formula  space group  measured  functional  result
ordered K<sub>1.5</sub>Na<sub>0.5</sub>AuAs  P2<sub>1</sub>/m  -  r2SCAN+rVV10  density 5.25 g/cm³; energy above competing phases 15 meV/atom; cohesive energy 2.78 eV/atom
Ag1 K2 Nb1 S4  Fddd  -  r2SCAN+rVV10  density 3.14 g/cm³; energy above competing phases -5 meV/atom; cohesive energy 4.17 eV/atom
Au3In  Pmmn  -  r2SCAN  density 15.92 g/cm³; energy above competing phases 1 meV/atom; cohesive energy 3.31 eV/atom; states at Fermi level 0.31 per eV per atom
CaSnP2Se6  P-1  -  r2SCAN  density 4.50 g/cm³; energy above competing phases 14 meV/atom
F12 Hg3 Sb2  P-1  -  r2SCAN+D4  density 5.93 g/cm³; energy above competing phases 64 meV/atom
ZnC<sub>2</sub>PH<sub>6</sub>Cl  P2<sub>1</sub>/c  -  r2SCAN+rVV10  density 2.06 g/cm³; energy above competing phases 37 meV/atom; cohesive energy 3.65 eV/atom
Br2 In1 K1  Pmmn  -  vdW-DF-cx  density 3.67 g/cm³; energy above competing phases 32 meV/atom
N2 Na1 Nb1  Pnma  -  r2SCAN+rVV10  density 4.46 g/cm³; cohesive energy 5.34 eV/atom
Br2 Cs1 F1  P4/mmm  -  r2SCAN+rVV10  density 4.03 g/cm³; cohesive energy 2.67 eV/atom
Bi1 Ca1 Pt1  Pnma  -  r2SCAN+rVV10  density 10.42 g/cm³; energy above competing phases -33 meV/atom; cohesive energy 4.49 eV/atom; states at Fermi level 0.39 per eV per atom
elpasolite cesium silver bismuth chloride  -  -  r2SCAN+rVV10  density 4.29 g/cm³; energy above competing phases -18 meV/atom; cohesive energy 3.16 eV/atom
SiSeS  I212121  SiSeS (phase not stated): density 2.63 g/cm³ (orthorhombic, shock-synthesised)  r2SCAN+rVV10  density 3.25 g/cm³; energy above competing phases 13 meV/atom; cohesive energy 4.15 eV/atom
niobium iron antimonide  F-43m  -  PBE  density 8.50 g/cm³; energy above competing phases -131 meV/atom; cohesive energy 5.21 eV/atom
Ga2 Zr1  Fd-3m  -  PBE  density 7.35 g/cm³; energy above competing phases 90 meV/atom; cohesive energy 4.29 eV/atom; states at Fermi level 0.19 per eV per atom
MnRu2P  Fm-3m  -  r2SCAN  density 9.47 g/cm³; cohesive energy 5.14 eV/atom; states at Fermi level 0.587 per eV per atom
Hf1 N2 S1 Zr1  P3m1  -  r2SCAN  density 7.60 g/cm³; energy above competing phases 14 meV/atom; cohesive energy 6.89 eV/atom